r2SCAN+rVV10 with HSE06 band edges predicts that ZnS(110) (F-43m) with a LaTaO4(100) (P2_1/c) overlayer has a valence offset (film less substrate) of -1.55 eV and a conduction offset (film less substrate) of 0.04 eV.
r2SCAN+rVV10 with HSE06 band edges gives La2Si2O7(001) (P2_1/c) with a Sr3Sn2O7(100) (Cmcm) overlayer a valence offset (film less substrate) of 0.87 eV and a conduction offset (film less substrate) of -1.95 eV.
r2SCAN+rVV10 with HSE06 band edges predicts that As2Te3(001) (C2/m) with an In4Sn3O12(001) (P-1) overlayer has a valence offset (film less substrate) of -2.90 eV and a conduction offset (film less substrate) of -0.78 eV.
r2SCAN+rVV10 with dielectric-dependent hybrid r2SCAN band edges predicts that Ga2AsP(001) (P-4m2) [zincblende (100)] with a GaAs(100) (F-43m) overlayer, lattice match 4 (remark: not checked against measurements) has a valence offset (film less substrate) of 0.18 eV and a conduction offset (film less substrate) of -0.32 eV.
r2SCAN+rVV10 with HSE06 band edges predicts that NaBr(100) (Fm-3m) with a RbSmO2(0001) (R-3m) overlayer (remark: 4f levels left out) has a valence offset (film less substrate) of 4.46 eV and a conduction offset (film less substrate) of 4.00 eV.
r2SCAN+rVV10 with HSE06 band edges predicts that GeSe(100) (Pnma) with a GaN(110) (F-43m) overlayer has a valence offset (film less substrate) of -1.62 eV and a conduction offset (film less substrate) of 0.05 eV.
r2SCAN+rVV10 with HSE06 band edges gives In2O3(100) (Ia-3) with a MgTe2(100) (Pa-3) overlayer a valence offset (film less substrate) of 2.29 eV and a conduction offset (film less substrate) of 1.43 eV.
r2SCAN+rVV10 with HSE06 band edges predicts that SrO(100) (Fm-3m) with an AgInSe2(101) (I-42d) overlayer has a valence offset (film less substrate) of 0.70 eV and a conduction offset (film less substrate) of -3.20 eV.
r2SCAN+rVV10 with HSE06 band edges gives I-42d CdSiAs2(101) on I-42d AgInS2(101), fit 2 (remark: this method missed its lab check) a valence offset (film less substrate) of 0.37 eV and a conduction offset (film less substrate) of 0.37 eV.
r2SCAN+rVV10 gives F-43m GaSb(110) on P-4m2 InGaAs2(100) [zincblende (110)], fit 3 (remark: this method missed its lab check) a valence offset (film less substrate) of 0.56 eV and a conduction offset (film less substrate) of 0.62 eV.
r2SCAN+rVV10 with dielectric-dependent hybrid r2SCAN band edges gives ZnTe(110) (F-43m) with an AlSb(110) (F-43m) overlayer a valence offset (film less substrate) of 0.56 eV.
r2SCAN+rVV10 with dielectric-dependent hybrid r2SCAN band edges gives ZnGeAs2(100) (I-42d) with a Si(100) (Fd-3m) overlayer, lattice match 2 (remark: this method missed its lab check) a valence offset (film less substrate) of -0.47 eV and a conduction offset (film less substrate) of -0.33 eV.
DFT-HSE06 predicts that MgGeAs2(001) (I-42d) with an InP(100) (F-43m) overlayer (remark: not checked against measurements) has a valence offset (film less substrate) of -0.23 eV and a conduction offset (film less substrate) of -0.37 eV.
r2SCAN+rVV10 with HSE06 band edges gives I-4 ZnAl2Te4(100) on C2/m Ga2O3(100) a valence offset (film less substrate) of 1.71 eV and a conduction offset (film less substrate) of -0.27 eV.
r2SCAN+rVV10 with HSE06 band edges predicts that RuAs2(101) (Pnnm) with a MgO(100) (Fm-3m) overlayer has a valence offset (film less substrate) of -1.85 eV and a conduction offset (film less substrate) of 3.85 eV.
r2SCAN+rVV10 with HSE06 band edges predicts that BeSe(110) (F-43m) with a CuAlS2(110) (I-42d) overlayer has a valence offset (film less substrate) of 0.08 eV.